Simulation summary

Q: What does PBEsol give for the (100) surface of Na3Tl2Br5 (C2/m) (12.6 Å film)?
A: The conduction band minimum below the vacuum level is 2.92 eV.

Task: estimate the SCAN0 result for Zn incorporated on the Ga sublattice (site 2 of 2) in In3Ga2Al3N8 (Cmm2) (1/4 substitution).
Answer: calculated maximum bandgap in the neighbourhood of the Fermi energy 1.335 eV, calculated highest occupied to lowest unoccupied eigenvalue gap 0.000 eV, total spin moment ms of the cell 1 Bohr magnetons and highest spin magnetic moment among all atomic sites 0.221 Bohr magnetons

Q: What does SevenNet-l3i5 (machine-learned potential) give for Ca5Ir3S12 (P-62m)?
A: The mean atomic volume is 21.0 A^3/atom.

Q: What does TASK give for the neutral Al vacancy (site 1 of 5) in InAl5Sb6 (P3m1) (48 atoms per supercell)?
A: The highest spin magnetic moment among all atomic sites is 0.246 Bohr magnetons.

Q: What does PBEsol give for CaY2Au2AgIn3 (Imm2)?
A: The B0 is 79 GPa.

Task: estimate the SOGGA result for neutral interstitial H in Ba3Ga2 (P4/mbm) (40 atoms per supercell).
Answer: density of states N(E) averaged over approximately EF ± 0.4 eV 1.200 states/eV per atom

Task: estimate the PBEsol result for MoW3Os2Te8 (P1) (remark: doubtful: the gap is so narrow that the bands may be inverted).
Answer: electron effective mass 0.63 m0

Task: estimate the DD-RSH-CAM result for LiAlSi2O6 (C222).
Answer: calculated energy gap 9.78 eV